First-principles data

Crystal & Space group & Case & Method & Remark & Magnetic moment [μB per atom] \\
\hline
UNiC2 & P4/nmm & - & r2SCAN meta-GGA & - & 0.45 \\
Co2Ru4Ni6Cu3 & C2/m & -2.25% uniaxial strain along [010] & HSE06 hybrid DFT & doubtful: the cells may be in different spin or electronic states, so their differences needn't come from the stated change & 0.77 \\
Sc$_{2}$FeVO$_{6}$ & R3 & - & r2SCAN meta-GGA & - & 0.68 \\
Ba$_{2}$CoLiN & P4/mmm & in the unit cell of Ba$_{2}$CoAgN & BEEF-vdW & - & 0.00 \\
ordered MnCl$_{0.5}$I$_{2.5}$ & Amm2 & - & DFT-LDA & - & 0.99 \\
PbRhF$_{6}$ & R$\bar{3}$m & - & r2SCAN meta-GGA & - & 0.12 \\
VPd$_{5}$ & Cmmm & (100) plane strained biaxially by -2.4%, remaining dimensions unchanged & DFT-LDA & - & 0.08 \\
PdNi$_{2}$CoIn$_{2}$ & Cmmm & in the unit cell of PdNi$_{2}$AgIn$_{2}$ & DFT (PBEsol) & - & 0.46 \\
Pt$_{7}$Co & Fm$\bar{3}$m & - & mBEEF & doubtful & 0.51 \\
MnAl$_{2}$ & P4/mmm & in the unit cell of MnGa$_{2}$ & r2SCAN meta-GGA & - & 0.62 \\
Co$_{6}$Ni$_{2}$AgAl$_{6}$ & Fmmm & - & N12 & - & 0.43 \\
TlMnF3 & Pm-3m & +2% uniaxial strain along [001], other dimensions held & AM05 & - & 0.00 \\
Ba3Mn2O7 & Imm2 & - & r2SCAN meta-GGA & - & 0.50 \\
Mn$_{3}$Co$_{4}$Ge & Fmmm & - & BEEF-vdW & - & 1.62 \\
Ti$_{2}$Ta$_{2}$CoAl$_{7}$ & Imm2 & biaxially strained by -1.5% in the (001) plane & DFT (PBEsol) & - & 0.04 \\
Sr$_{2}$CoZnO$_{2}$S$_{2}$ & P3m1 & - & DFT (PBEsol) & - & 0.37 \\
TiTe$_{3}$ & P4/mmm & in the unit cell of SnTe$_{3}$ & DFT (PBEsol) & doubtful & 0.48 \\
CdNiO$_{2}$ & Pmmm & in the unit cell of MgNiO$_{2}$ & HSE06 hybrid DFT & - & 0.00 \\
ZnMnGe & P4/nmm & in the unit cell of MgMnGe & WC & - & 0.74 \\
Cs$_{2}$CuMnI$_{5}$Cl & Fmm2 & up-up-down spin configuration & HSEsol & - & 0.13 \\
ordered MnAl$_{1.5}$Ga$_{1.5}$ & C222 & biaxially strained by -1.2% in the (001) plane & HSE06 hybrid DFT & - & 0.89 \\
U$_{2}$Ni$_{2}$In & P4/mbm & biaxially strained by +2.4% in the (001) plane & r²SCAN+SOC & - & 0.73 \\
Hf$_{2}$CrNi & P4/mmm & - & OFR2 & - & 0.20 \\
NpPd2Si2 & I4/mmm & +2.4% biaxial strain in the (110) plane & r2SCAN meta-GGA & not the ground state & 0.82 \\
Co$_{7}$Pt & Fm$\bar{3}$m & biaxially strained by +3% in the (001) plane & r2SCAN meta-GGA & - & 1.71 \\
NaAu3VTe4 & P-43m & - & DFT-LDA & - & 0.11 \\
Nb$_{3}$CrN$_{3}$ & Immm & - & r²SCAN+rVV10 & - & 0.20 \\
MoMnSe$_{4}$ & C2/m & - & SOGGA & - & 0.33 \\
CaFeOS & Cmc21 & on the lattice of CaCoOS & DFT (PBEsol) & - & 0.00 \\
TaV2C2 & P63/mmc & on the lattice of TaTi2C2 & DFT (PBEsol) & - & 0.13 \\
UPt$_{2}$ & Cmcm & - & WC & - & 0.37 \\
UNiSb & P6$_{3}$/mmc & - & PBEsol+SOC & - & 0.56 \\